Calculated properties

compound  symmetry  case  method  result
PbCuF4  I4/mcm  -  DFT (PBEsol)  mean surface energy of the equilibrium shape 0.35 J/m²; share of the equilibrium shape on its main form of face 37 %; flatness of the equilibrium shape 1; elongation of the equilibrium shape 1.02; sphericity of the equilibrium shape 0.95; formation energy of a 5 nm particle -1.877 eV per atom
Tb5SnTe4  I4/m  face: (0 0 1)  DFT (PBEsol)  mean surface energy of the equilibrium shape 0.52 J/m²; flatness of the equilibrium shape 1; elongation of the equilibrium shape 1; sphericity of the equilibrium shape 0.81; formation energy of a 5 nm particle -1.160 eV per atom; share of the equilibrium shape on {001} 33.7 %
CdGaSbS  Pca2_1  -  r2SCAN+rVV10  mean surface energy of the equilibrium shape 0.56 J/m²; share of the equilibrium shape on its main form of face 29 %; flatness of the equilibrium shape 1.151; formation energy of a 5 nm particle -0.345 eV per atom
In2GeSe  I-42d  -  DFT (PBEsol)  mean surface energy of the equilibrium shape 0.50 J/m²; share of the equilibrium shape on its main form of face 40 %; flatness of the equilibrium shape 1; elongation of the equilibrium shape 1.13; sphericity of the equilibrium shape 0.95; formation energy of a 5 nm particle -0.080 eV per atom
MnNi4  Cmmm  face: (1 5 1)  r2SCAN+rVV10  mean surface energy of the equilibrium shape 2.67 J/m²; flatness of the equilibrium shape 1.005; elongation of the equilibrium shape 1.01; sphericity of the equilibrium shape 0.95; formation energy of a 5 nm particle 0.068 eV per atom
LaCu2Sb2  P4/nmm  -  r2SCAN+rVV10  mean surface energy of the equilibrium shape 0.783 J/m²; share of the equilibrium shape on its main form of face 40 %; flatness of the equilibrium shape 1; elongation of the equilibrium shape 1.05; sphericity of the equilibrium shape 0.95; formation energy of a 5 nm particle -0.450 eV per atom
CaNi3Zn2  Cmmm  -  r2SCAN meta-GGA  mean surface energy of the equilibrium shape 1.513 J/m²; share of the equilibrium shape on its main form of face 20 %; flatness of the equilibrium shape 1.04; elongation of the equilibrium shape 1.12; sphericity of the equilibrium shape 0.96; formation energy of a 5 nm particle -0.083 eV per atom
ScNi2  Fd-3m  -  r2SCAN meta-GGA  mean surface energy of the equilibrium shape 2.077 J/m²; flatness of the equilibrium shape 1; elongation of the equilibrium shape 1; sphericity of the equilibrium shape 0.99; formation energy of a 5 nm particle -0.277 eV per atom